First-principles data

Compound  Theory  Remark  Segregation energy from the energetically most favorable site in bulk tantalum (negative if exothermic) [eV]
N migration along a Σ3 [11̄0](112) symmetric tilt boundary of bcc-Ta  PBEsol  the same calculation in r2SCAN missed its lab check  -0.42